{"formula": "Ga₄Ca", "sg": "I4/mmm", "xc": "DFT-HSE06", "remark": "doubtful: it includes the strain energy of another functional's geometry", "E_f [eV per atom]": -0.38}
{"formula": "Bi₂Sb₂S₂TeSe₃", "sg": "Cm", "xc": "rev-vdW-DF2", "average distance from Te to its 3 nearest neighbors [angstrom]": 3.139, "average distance from Se to its 3 nearest neighbors [angstrom]": 2.914}
{"formula": "TlCuHfSe3", "sg": "Cmcm", "case": "Mg substituting for Cu, 1 in 6", "xc": "DFT-HSE06", "calculated largest energy gap near the Fermi level [eV]": 1.445, "calculated E_LUMO − E_HOMO [eV]": 0.000}
{"formula": "AuTi₂ (001) surface", "sg": "I4/mmm", "case": "22.3 Å film", "xc": "r²SCAN+rVV10", "remark": "doubtful: it includes the strain energy of another functional's geometry", "surface energy per unit area [J/m^2]": 3.15}